Relaxed structures from a DFT study of these cases:
- an O vacancy near the interface of amorphous HfO2 on amorphous InGaZn4O7
- an O vacancy with added N near the interface of amorphous HfO2 on amorphous InGaZn4O7

They can include metastable forms and reference structures, such as a clean host or a free molecule. Learned potentials proposed many of the starting structures, and made any amorphous part.

A periodic cell (Ga11Hf40In11NO156Zn44, charge +5), relaxed in r2SCAN:
263
Lattice="11 0 0 0 11 0 0 0 26.5684" pbc="T T T"
O 4.407 8.667 0.154
O 3.017 6.513 0.61
O 0.062 7.22 0.605
In 1.46 2.614 0.869
O 6.827 8.952 0.899
O 9.758 9.545 0.856
Zn 7.406 7.095 1.118
O 1.947 10.05 1.107
Zn 0.1 10.888 1.131
O 6.223 5.561 1.278
Zn 5.958 1.841 1.396
O 1.331 4.56 1.499
Zn 2.916 8.383 1.455
O 5.284 0.002 1.554
In 8.004 10.52 1.593
Zn 4.447 5.962 1.923
Zn 3.404 0.128 2.074
O 10.861 1.624 2.054
Zn 10.197 7.925 2.206
O 7.811 1.465 2.269
O 5.323 3.307 2.446
O 2.622 1.863 2.456
Zn 5.607 9.116 2.501
O 8.88 4.143 2.671
Zn 6.899 4.368 2.686
Ga 9.285 2.388 2.798
O 8.451 7.276 2.797
O 4.288 7.797 2.824
Zn 1.491 5.19 3.275
O 3.478 5.432 3.608
O 7.08 9.958 3.58
Zn 0.996 1.866 3.722
In 3.747 3.216 3.723
O 0.104 6.479 3.684
O 10.312 9.171 3.896
O 3.976 10.565 3.933
In 9.042 5.7 4.124
Zn 5.778 0.227 4.334
Zn 8.228 8.669 4.438
O 9.947 1.883 4.521
O 1.745 3.517 4.476
Ga 3.692 7.085 4.515
O 2.214 8.331 4.49
O 7.065 4.896 4.604
Zn 10.156 10.947 4.662
Ga 0.435 7.928 4.77
O 5.068 2.058 4.979
O 1.276 0.301 5.051
Ga 2.73 10.022 5.103
Zn 6.384 3.371 5.475
O 8.274 7.194 5.686
O 5.038 7.369 5.732
O 10.033 4.935 5.884
Zn 1.023 4.649 5.953
Zn 9.546 3.049 6.109
Zn 6.535 6.137 6.094
O 8.914 10.423 6.064
O 2.317 6.047 6.335
O 5.994 10.832 6.367
Ga 1.212 1.348 6.602
O 0.13 7.929 6.576
Zn 4.699 1.337 6.734
O 7.747 2.43 6.727
Zn 5.359 8.983 6.73
O 3.237 9.463 6.829
Ga 7.682 0.518 6.867
O 5.382 4.475 6.905
O 0.42 2.938 6.974
Zn 10.189 9.543 7.247
In 9.469 6.531 7.312
O 2.885 1.143 7.359
Zn 3.748 5.304 7.375
Zn 2.019 7.631 7.533
O 0.32 0.127 7.708
O 7.62 5.526 8.037
In 6.624 3.627 8.448
O 6.348 8.331 8.4
Ga 2.598 10.449 8.353
O 5.221 2.023 8.518
O 7.759 0.297 8.678
O 9.438 8.368 8.667
Zn 0.586 3.868 8.754
O 10.632 5.561 8.794
O 3.641 6.849 8.795
O 2.557 4.097 8.96
O 1.634 8.96 8.991
Zn 3.337 2.338 9.172
Ga 0.198 0.89 9.397
Zn 4.616 8.388 9.44
Zn 5.787 0.52 9.55
O 4.183 10.264 9.499
In 6.66 6.461 9.634
In 7.786 9.378 9.639
O 2.013 0.807 9.775
O 10.528 2.526 9.777
O 5.395 4.818 10.158
In 10.935 8.84 10.197
Zn 8.351 1.298 10.421
O 7.377 3.012 10.447
In 3.373 5.49 10.364
O 10.127 10.798 10.364
Ga 10.122 5.919 10.492
O 8.305 6.102 10.98
O 6.024 8.047 10.987
O 6.943 10.913 10.988
O 4.112 1.92 11.143
O 0.467 7.045 11.176
In 3.213 10.938 11.305
O 8.955 8.778 11.361
Zn 5.628 3.232 11.468
Zn 10.655 2.618 11.72
Zn 8.347 4.231 11.673
O 10.381 4.559 11.743
O 3.634 6.938 12.008
O 1.539 9.86 12.028
O 2.488 4.605 12.109
Zn 2.023 8.019 12.229
Zn 2.833 2.724 12.308
Zn 9.439 10.434 12.258
O 9.183 1.37 12.427
Zn 7.804 7.695 12.373
Ga 5.016 8.009 12.595
Zn 0.895 5.584 12.657
O 4.51 9.974 12.657
Zn 6.401 10.652 12.789
O 1.055 2.151 12.877
O 5.057 3.858 13.303
O 6.416 6.853 13.442
O 8.052 3.803 13.519
O 6.477 1.417 13.629
Zn 3.67 5.304 13.557
O 1.466 7.168 13.847
Zn 0.885 10.339 13.799
Ga 8.226 2.003 13.896
Zn 6.546 4.937 13.946
O 7.27 9.294 13.898
O 10.081 9.502 13.891
O 3.253 1.844 14.204
N 10.877 4.822 14.338
O 4.435 8.162 14.458
Zn 10.813 7.827 14.646
Zn 3.925 10.129 14.576
O 10.03 5.704 14.661
O 10.722 3.715 14.849
Hf 5.109 2.099 14.916
Hf 1.424 2.254 14.852
O 2.131 9.573 15.149
O 0.641 0.606 15.328
O 8.741 0.946 15.403
O 3.057 5.623 15.369
Hf 6.264 7.784 15.431
Hf 8.665 9.839 15.425
O 8.459 7.625 15.664
O 4.739 0.307 15.832
O 6.592 5.663 15.811
Hf 2.656 7.602 15.761
O 4.707 3.695 16.058
O 8.35 3.721 16.305
O 0.716 7.338 16.331
Hf 8.604 5.712 16.364
O 6.832 9.577 16.458
O 6.511 1.988 16.626
O 1.66 3.306 16.596
O 10.27 9.477 16.572
O 4.783 7.457 16.802
Hf 1.204 10.391 17.013
Hf 3.174 4.554 17.127
Hf 8.787 1.968 17.336
Hf 6.369 4.002 17.31
Hf 5.971 0.139 17.479
O 2.585 8.869 17.522
O 2.162 0.905 17.765
O 9.94 5.924 17.832
O 10.487 0.838 17.94
Hf 10.588 7.823 17.941
O 7.515 5.558 18.166
O 2.812 6.234 18.186
O 7.879 0.374 18.349
O 10.142 3.276 18.335
Hf 0.958 2.319 18.472
O 4.782 4.294 18.491
Hf 4.089 7.956 18.573
O 4.908 9.902 18.698
O 7.622 3.071 18.772
O 8.851 8.649 18.774
O 0.367 9.579 18.831
O 2.314 3.815 19.081
O 5.29 1.545 19.21
Hf 8.998 4.693 19.329
Hf 9.569 10.562 19.502
O 0.611 7.179 19.59
O 5.748 7.54 19.818
Hf 4.201 3.226 20.141
Hf 1.843 5.637 20.111
Hf 7.729 7.929 20.312
O 2.538 10.433 20.313
O 3.058 7.59 20.44
Hf 4.492 10.967 20.401
O 0.896 1.953 20.459
O 9.149 1.323 20.554
Hf 7.226 2.019 20.616
O 10.923 4.678 20.577
Hf 1.266 8.876 20.607
O 8.885 6.388 20.655
O 5.907 3.56 21.044
O 8.549 3.779 21.115
O 3.522 4.923 21.142
O 8.577 9.598 21.124
O 10.972 10.443 21.108
O 6.387 0.277 21.192
O 3.549 1.601 21.267
Hf 10.336 2.728 21.536
Hf 4.814 7.503 21.735
Hf 1.772 0.627 21.911
O 4.713 9.548 21.88
O 1.409 6.007 22.218
O 10.816 7.972 22.151
O 6.824 8.146 22.19
Hf 10.192 5.889 22.27
O 5.822 5.974 22.607
O 1.822 9.502 22.557
O 7.362 2.258 22.723
O 10.966 1.235 22.869
Hf 6.742 4.203 22.888
Hf 9.917 9.911 22.884
Hf 6.53 10.141 22.874
O 1.894 3.225 23.007
O 10.413 3.979 23.153
Hf 3.059 4.748 23.159
O 8.378 5.671 23.288
O 3.553 7.21 23.282
Hf 1.484 7.725 23.525
O 8.313 10.973 23.499
O 4.735 3.605 23.623
O 2.369 0.8 23.902
O 8.802 8.476 23.932
O 5.703 0.493 24.198
Hf 7.195 7.145 24.154
Hf 0.635 2.441 24.51
O 5.934 8.824 24.519
O 10.98 6.73 24.588
O 0.053 9.61 24.612
Hf 7.731 1.591 24.696
Hf 4.136 1.968 24.808
O 7.42 3.771 24.861
Zn 9.334 4.197 24.909
O 2.487 5.724 24.85
O 9.583 2.105 24.967
O 5.677 6.146 25.233
O 2.301 8.476 25.216
Hf 4 7.214 25.43
Hf 2.002 10.463 25.469
O 2.534 2.883 25.63
Hf 9.913 8.159 25.687
O 0.121 4.069 25.762
O 3.801 0.215 25.939
O 8.296 6.973 25.923
O 0.785 0.976 26.119
Hf 5.614 10.19 26.116
O 5.483 2.555 26.164
Zn 6.077 4.452 26.204
O 7.371 0.322 26.257
Hf 1.149 5.717 26.42

A periodic cell (Ga11Hf40In11NO156Zn44, charge +5), relaxed in r2SCAN:
263
Lattice="11 0 0 0 11 0 0 0 26.5684" pbc="T T T"
O 4.43 8.545 0.082
O 3.005 6.389 0.569
O 10.989 7.114 0.555
In 1.442 2.553 0.865
O 9.73 9.489 0.87
O 6.751 8.975 0.979
Zn 7.325 7.122 1.133
O 1.923 9.976 1.122
Zn 0.135 10.804 1.064
O 6.183 5.551 1.301
Zn 2.886 8.338 1.345
Zn 5.863 1.809 1.497
O 1.291 4.507 1.481
O 5.166 10.983 1.537
In 7.992 10.506 1.606
O 10.82 1.569 2.005
Zn 4.401 5.923 1.95
Zn 3.296 0.049 2.098
Zn 10.16 7.879 2.198
O 7.76 1.448 2.268
O 2.581 1.827 2.472
O 5.306 3.292 2.577
Zn 5.519 9.164 2.569
O 8.849 4.12 2.673
Zn 6.878 4.359 2.71
Ga 9.255 2.36 2.764
O 8.402 7.249 2.796
O 4.218 7.787 2.776
Zn 1.422 5.171 3.252
O 3.404 5.431 3.624
O 7.029 9.973 3.62
Zn 0.931 1.822 3.716
O 0.055 6.484 3.672
In 3.668 3.199 3.764
O 10.239 9.151 3.92
O 3.948 10.507 3.957
In 8.994 5.681 4.132
Zn 5.722 0.224 4.41
Zn 8.165 8.638 4.423
O 9.9 1.852 4.496
O 1.659 3.503 4.45
Ga 3.651 7.106 4.475
O 7.029 4.861 4.637
O 2.161 8.308 4.558
Zn 10.082 10.919 4.693
Ga 0.372 7.92 4.793
O 4.965 2.034 5.05
O 1.24 0.279 5.072
Ga 2.694 10.002 5.147
Zn 6.296 3.348 5.478
O 8.21 7.176 5.684
O 4.997 7.377 5.684
Zn 0.941 4.613 5.945
O 9.958 4.904 5.88
Zn 9.476 3.012 6.093
Zn 6.462 6.125 6.09
O 8.88 10.437 6.138
O 2.202 5.974 6.441
O 5.939 10.835 6.421
Ga 1.156 1.306 6.63
O 0.033 7.907 6.596
Zn 5.301 8.971 6.727
Zn 4.626 1.315 6.814
O 7.684 2.4 6.767
Ga 7.625 0.486 6.948
O 5.305 4.465 6.926
O 3.226 9.49 6.872
O 0.352 2.899 6.951
In 9.399 6.519 7.315
Zn 10.111 9.515 7.329
O 2.812 1.141 7.433
Zn 3.638 5.215 7.453
Zn 1.86 7.526 7.629
O 0.273 0.095 7.751
O 7.571 5.487 8.026
O 6.293 8.297 8.347
In 6.576 3.597 8.423
Ga 2.533 10.414 8.406
O 5.156 2.011 8.608
Zn 0.578 3.843 8.711
O 10.669 5.567 8.728
O 7.658 0.235 8.767
O 9.359 8.353 8.759
O 3.519 6.815 8.857
O 2.532 4.062 9.01
O 1.534 8.933 9.002
Zn 3.251 2.281 9.257
Ga 0.168 0.876 9.427
Zn 4.545 8.354 9.375
Zn 5.726 0.463 9.588
In 6.6 6.445 9.602
O 4.125 10.231 9.565
O 10.533 2.532 9.747
In 7.667 9.31 9.78
O 1.972 0.741 9.851
O 5.302 4.852 10.204
In 10.871 8.871 10.285
In 3.255 5.494 10.445
Ga 10.172 5.887 10.427
Zn 8.244 1.275 10.481
O 7.305 3.027 10.451
O 10.089 10.848 10.454
O 8.33 6.107 10.857
O 5.957 8.082 10.86
O 6.846 10.934 11.11
O 0.466 7.04 11.172
O 3.985 1.911 11.274
Zn 5.509 3.2 11.37
In 3.212 10.887 11.403
O 8.926 8.852 11.48
Zn 8.338 4.235 11.569
Zn 10.651 2.567 11.685
O 10.331 4.492 11.679
O 2.234 4.667 12.148
O 1.537 9.778 12.063
O 3.695 6.964 12.181
Zn 2 7.938 12.319
Zn 9.395 10.549 12.339
O 9.055 1.517 12.413
Zn 2.645 2.769 12.405
Zn 8.255 7.398 12.475
Ga 5.145 8.101 12.544
Zn 0.482 5.655 12.817
O 4.567 9.942 12.823
O 0.929 1.934 12.916
Zn 6.437 10.823 12.972
O 4.94 3.918 13.209
O 6.497 7.048 13.364
O 8.067 4.167 13.538
Zn 3.458 5.367 13.503
O 9.676 6.499 13.58
O 6.6 1.675 13.744
Zn 6.257 5.143 13.668
Zn 0.957 10.433 13.817
Ga 8.374 2.299 13.983
O 1.393 7.081 13.962
O 10.044 9.821 14.043
O 7.177 9.436 14.148
O 3.059 2.182 14.29
Zn 10.625 7.973 14.52
Hf 4.955 2.315 14.774
Hf 0.963 2.29 14.926
O 0.2 4.535 14.918
O 4.501 8.138 14.904
Zn 4.078 10.116 14.856
O 2.241 9.522 15.046
Hf 8.768 5.467 15.074
O 9.836 2.272 15.171
O 3.253 5.584 15.382
O 0.834 0.49 15.514
O 6.829 5.782 15.5
Hf 6.395 7.82 15.525
Hf 8.546 10.051 15.563
Hf 2.554 7.513 15.704
O 8.717 7.593 15.834
O 4.953 0.548 15.867
N 0.473 5.174 15.986
O 7.811 0.84 16.143
O 5.145 3.648 16.188
O 8.165 3.888 16.264
O 0.633 7.926 16.352
O 10.419 5.674 16.461
O 1.89 3.071 16.609
O 6.888 9.429 16.723
O 10.012 9.737 16.851
Hf 1.221 10.09 16.974
Hf 3.377 4.448 17.091
O 5.517 6.924 17.223
Hf 8.899 2.228 17.311
O 2.928 8.778 17.354
Hf 6.134 0.149 17.532
Hf 6.694 4.858 17.466
Hf 10.02 7.732 17.654
O 2.078 0.557 17.981
O 2.862 6.199 18.006
O 10.413 0.977 18.108
O 10.377 3.498 18.098
O 8.284 6.057 18.222
Hf 1.08 2.182 18.457
O 4.972 4.458 18.512
Hf 4.275 7.799 18.505
O 7.628 3.314 18.594
O 7.823 0.666 18.7
O 5.055 9.827 18.689
O 0.338 9.211 18.797
O 8.716 8.74 18.852
O 5.236 1.541 19.002
O 2.482 3.761 18.993
O 0.095 6.502 19.038
Hf 9.558 4.893 19.381
Hf 9.576 10.609 19.48
O 5.811 7.406 19.892
Hf 1.826 5.557 19.966
Hf 4.344 3.238 20.058
O 2.97 7.521 20.308
Hf 4.529 10.987 20.313
O 0.932 1.874 20.437
Hf 7.798 7.848 20.398
Hf 7.431 2.079 20.474
O 0.234 4.424 20.526
Hf 1.276 8.872 20.512
O 2.585 10.341 20.462
O 9.256 1.238 20.733
O 8.806 3.716 20.809
O 9.015 6.405 20.95
O 0.066 10.42 21.046
O 3.583 1.629 21.149
O 6.006 3.511 21.069
O 3.497 4.859 21.118
O 6.339 0.45 21.198
O 8.63 9.564 21.168
Hf 10.447 2.761 21.592
Hf 4.844 7.449 21.71
O 4.753 9.523 21.767
Hf 1.811 0.688 21.903
O 0.058 8.027 22.041
O 1.412 5.967 22.189
O 6.807 8.17 22.217
O 5.883 5.954 22.56
O 7.599 2.368 22.698
Hf 10.061 6.093 22.724
O 1.639 3.092 22.794
Hf 9.98 9.896 22.796
Hf 6.46 10.201 22.811
O 10.949 1.111 22.915
O 1.829 9.669 22.923
Hf 6.536 4.08 23.042
Hf 2.825 4.594 23.046
O 10.342 4.069 23.175
O 3.618 7.297 23.296
Hf 1.603 7.683 23.483
O 8.299 10.776 23.543
O 4.582 3.529 23.598
O 8.247 5.46 23.556
O 9.048 8.038 23.644
O 2.41 0.957 23.871
Hf 7.148 7.145 24.113
O 5.728 0.594 24.165
Hf 0.585 2.382 24.535
O 0.028 6.688 24.542
O 6.034 8.894 24.511
Hf 7.782 1.466 24.654
O 2.444 5.675 24.736
O 10.877 9.639 24.683
Hf 4.092 1.932 24.897
Zn 9.199 4.066 24.912
O 9.599 2.033 25.014
O 7.244 3.522 24.997
O 5.673 6.05 25.177
Hf 1.939 10.392 25.154
O 2.203 8.357 25.291
Hf 3.975 7.085 25.422
O 2.424 2.95 25.566
Hf 9.92 8.128 25.683
O 3.748 0.065 25.805
O 0.025 4.042 25.754
O 8.184 7.18 25.918
O 0.846 0.893 26.059
Hf 5.582 10.145 26.138
O 7.323 0.313 26.272
Zn 5.994 4.387 26.294
O 5.174 2.598 26.386
Hf 1.129 5.633 26.379

A periodic cell (Ga11Hf40In11NO156Zn44, charge +4, net moment 1 μB), relaxed in r2SCAN:
263
Lattice="11 0 0 0 11 0 0 0 26.5684" pbc="T T T"
O 4.412 8.684 0.161
O 3.02 6.534 0.614
O 0.071 7.236 0.625
In 1.474 2.626 0.866
O 6.841 8.946 0.882
O 9.764 9.557 0.864
Zn 7.415 7.086 1.116
O 1.952 10.066 1.101
Zn 0.106 10.902 1.124
O 6.23 5.55 1.271
Zn 5.975 1.841 1.366
O 5.295 0.005 1.545
O 1.344 4.571 1.498
Zn 2.917 8.398 1.456
In 8.004 10.523 1.586
Zn 4.455 5.966 1.913
Zn 3.417 0.133 2.068
O 10.871 1.636 2.051
Zn 10.197 7.93 2.219
O 7.819 1.468 2.262
O 5.319 3.295 2.421
O 2.627 1.864 2.456
Zn 5.618 9.111 2.478
O 8.878 4.139 2.678
Zn 6.894 4.356 2.686
Ga 9.292 2.386 2.801
O 8.451 7.274 2.8
O 4.296 7.799 2.82
Zn 1.496 5.188 3.279
O 3.488 5.432 3.604
O 7.082 9.953 3.571
Zn 1.004 1.861 3.724
In 3.755 3.215 3.719
O 0.104 6.468 3.694
O 10.319 9.162 3.903
O 3.972 10.563 3.928
In 9.033 5.698 4.13
Zn 5.776 0.215 4.332
O 9.95 1.872 4.523
O 1.75 3.517 4.473
Ga 3.706 7.085 4.51
O 2.22 8.32 4.493
Zn 8.227 8.676 4.456
O 7.052 4.888 4.603
Zn 10.16 10.936 4.678
Ga 0.439 7.917 4.777
O 1.277 0.292 5.049
O 5.069 2.053 4.975
Ga 2.735 10.015 5.107
Zn 6.386 3.362 5.488
O 8.27 7.185 5.688
O 5.048 7.366 5.727
O 10.023 4.923 5.883
Zn 1.016 4.639 5.959
Zn 9.545 3.036 6.116
Zn 6.53 6.122 6.11
O 8.899 10.393 6.059
O 2.312 6.03 6.352
O 5.991 10.821 6.359
Ga 1.206 1.335 6.608
O 0.121 7.915 6.577
Zn 4.697 1.325 6.732
O 7.747 2.414 6.725
Zn 5.357 8.972 6.745
O 3.25 9.452 6.829
Ga 7.678 0.5 6.874
O 5.37 4.462 6.912
O 0.424 2.933 6.97
O 2.881 1.12 7.349
In 9.465 6.523 7.319
Zn 10.182 9.528 7.266
Zn 3.724 5.268 7.409
Zn 2.003 7.603 7.555
O 0.267 0.139 7.692
O 7.61 5.519 8.03
O 6.344 8.321 8.407
Ga 2.614 10.43 8.36
O 5.215 2.003 8.514
In 6.611 3.616 8.459
O 7.752 0.283 8.682
O 9.438 8.354 8.684
Zn 0.583 3.842 8.769
O 10.65 5.552 8.779
O 3.62 6.837 8.822
O 2.563 4.081 8.957
O 1.6 8.961 8.964
Zn 3.337 2.32 9.19
Ga 0.184 0.871 9.394
Zn 4.616 8.372 9.46
O 4.17 10.247 9.522
Zn 5.769 0.52 9.588
In 6.667 6.451 9.645
In 7.787 9.373 9.655
O 2.004 0.785 9.75
O 10.526 2.506 9.784
O 5.394 4.808 10.151
In 10.941 8.833 10.237
Zn 8.364 1.29 10.433
O 7.377 2.998 10.435
In 3.366 5.466 10.39
O 10.111 10.788 10.37
Ga 10.142 5.893 10.483
O 8.322 6.095 10.97
O 6.019 8.041 10.99
O 6.944 10.908 11
O 4.123 1.9 11.138
O 0.467 7.017 11.194
In 3.161 10.942 11.323
O 8.959 8.774 11.377
Zn 5.648 3.223 11.482
Zn 8.379 4.213 11.664
O 10.389 4.503 11.692
Zn 10.707 2.573 11.754
O 3.651 6.908 12.036
O 1.509 9.8 11.992
O 2.449 4.579 12.112
Zn 2.024 7.973 12.23
Zn 9.431 10.428 12.288
O 9.176 1.361 12.443
Zn 2.873 2.713 12.359
Zn 7.82 7.683 12.386
Ga 5.02 8.015 12.609
Zn 0.842 5.528 12.72
O 4.494 9.983 12.655
O 1.135 1.888 12.781
Zn 6.391 10.671 12.806
O 5.025 3.874 13.277
O 6.419 6.871 13.442
O 7.964 3.798 13.473
O 6.463 1.428 13.649
Zn 3.628 5.304 13.562
Zn 0.882 10.339 13.785
Ga 8.229 2.033 13.91
Zn 6.508 4.955 13.928
O 1.49 7.177 13.871
O 7.273 9.303 13.893
O 10.098 9.467 13.91
O 3.209 1.997 14.27
N 10.995 4.78 14.382
O 4.452 8.181 14.476
O 10.609 3.543 14.616
Zn 10.76 7.697 14.623
Zn 3.943 10.14 14.584
O 10.023 5.701 14.665
Hf 1.292 2.288 14.815
Hf 5.086 2.131 14.925
O 2.142 9.608 15.127
O 0.621 0.61 15.359
O 8.727 0.956 15.413
O 3.065 5.649 15.382
Hf 6.29 7.787 15.443
Hf 8.678 9.851 15.42
Hf 2.646 7.624 15.734
O 8.467 7.652 15.691
O 4.715 0.338 15.839
O 6.641 5.675 15.782
O 4.737 3.758 16.038
O 8.345 3.71 16.298
Hf 8.676 5.691 16.276
O 0.719 7.451 16.354
O 6.833 9.605 16.457
O 6.49 2.006 16.646
O 1.675 3.276 16.597
O 10.225 9.532 16.63
O 4.829 7.437 16.819
Hf 1.203 10.376 17.001
Hf 3.171 4.552 17.108
Hf 8.776 1.976 17.336
Hf 6.386 4.048 17.296
Hf 5.963 0.153 17.476
O 2.635 8.89 17.496
O 2.138 0.871 17.818
O 9.952 5.926 17.807
Hf 10.55 7.839 17.944
O 10.462 0.851 17.98
O 7.529 5.577 18.148
O 2.812 6.23 18.196
O 10.137 3.287 18.328
O 7.854 0.407 18.391
Hf 0.956 2.324 18.46
O 4.777 4.278 18.478
Hf 4.096 7.955 18.559
O 4.92 9.905 18.71
O 7.621 3.092 18.772
O 8.835 8.689 18.801
O 0.376 9.574 18.838
O 2.309 3.817 19.087
O 5.284 1.547 19.226
Hf 8.989 4.711 19.297
Hf 9.568 10.585 19.5
O 0.594 7.18 19.593
O 5.749 7.534 19.828
Hf 4.194 3.23 20.131
Hf 1.85 5.648 20.096
Hf 7.721 7.944 20.318
O 2.534 10.43 20.327
O 3.054 7.602 20.437
Hf 4.488 10.963 20.407
O 0.885 1.968 20.466
O 9.138 1.345 20.569
Hf 7.207 2.016 20.588
O 10.918 4.679 20.57
O 8.895 6.409 20.619
Hf 1.257 8.874 20.608
O 5.905 3.568 21.023
O 8.515 3.822 21.13
O 3.527 4.94 21.134
O 10.958 10.449 21.11
O 6.378 0.282 21.197
O 8.546 9.62 21.161
O 3.539 1.604 21.267
Hf 10.323 2.741 21.534
Hf 4.813 7.499 21.735
Hf 1.764 0.637 21.898
O 4.726 9.541 21.881
Hf 10.206 5.9 22.221
O 1.406 6.032 22.208
O 10.795 7.982 22.166
O 6.822 8.126 22.199
O 5.804 5.96 22.635
O 1.803 9.513 22.565
O 7.349 2.257 22.715
Hf 6.843 4.236 22.801
O 10.966 1.256 22.871
Hf 9.913 9.93 22.896
Hf 6.569 10.133 22.859
O 1.901 3.265 23.031
O 10.402 4 23.149
Hf 3.101 4.767 23.159
O 8.393 5.734 23.232
O 3.546 7.218 23.28
O 8.323 0.005 23.512
Hf 1.477 7.733 23.528
O 4.737 3.598 23.608
O 2.374 0.818 23.89
O 8.779 8.514 23.964
O 5.711 0.482 24.184
Hf 7.196 7.145 24.167
Hf 0.644 2.457 24.505
O 5.928 8.822 24.514
O 0 6.752 24.625
O 0.051 9.622 24.625
Hf 7.705 1.627 24.693
Hf 4.151 1.976 24.773
O 7.447 3.836 24.807
Zn 9.359 4.205 24.921
O 2.505 5.732 24.859
O 9.57 2.131 24.971
O 2.309 8.497 25.212
O 5.677 6.173 25.259
Hf 4.003 7.237 25.428
Hf 2.01 10.481 25.459
O 2.569 2.877 25.642
Hf 9.914 8.172 25.7
O 0.146 4.079 25.763
O 3.811 0.223 25.928
O 8.316 6.95 25.923
O 0.789 0.991 26.112
O 5.569 2.541 26.105
Hf 5.622 10.198 26.096
O 7.377 0.323 26.249
Zn 6.095 4.463 26.167
Hf 1.16 5.739 26.422
